Calculated properties

Crystal & Space group & System & Theory & Result \\
\hline
tetragonal Sc$_{3}$Pb & #139 & - & r2SCAN & compression modulus 66 GPa \\
cubic SrPd$_{3}$O$_{4}$ & #223 & (111) facet & r2SCAN & surface energy 1.49 J m-2 \\
cubic Cu$_{2}$HfGa & #225 & - & r2SCANh & net magnetic moment μ 0.00 μB/atom \\
SrAc2Bi9 & P4/mmm & - & r2SCAN+rVV10 & calculated density 10.42 g/cm3; decomposition energy (negative if stable) 17 meV/atom; cohesive energy 3.31 eV atom⁻¹; electronic density of states at the Fermi level N(E$_{F}$) 0.49 per eV per atom \\
ThAg2 & P6/mmm & (10-12) surface & r2SCAN+rVV10 & surface energy 1.47 J m-2 \\
hexagonal LiIr & #187 & (0001) facet & r2SCAN & work function 2.28 eV \\
ReP3 & Pnma & - & r2SCAN+rVV10 & calculated bandgap 0.24 eV \\
orthorhombic gadolinium oxynitrate (GdO(NO$_{3}$)) & #67 & - & r2SCAN+rVV10 & area-normalized exfoliation energy 13.18 meV/Å² \\